Computed values

r2SCAN, with HSE06's ε∞ predicts that orthorhombic gadolinia (#62) has a static dielectric constant of 23.2. In the lab, Gd2O3 (cubic anti-bixbyite, Ia-3) shows a static permittivity of 14.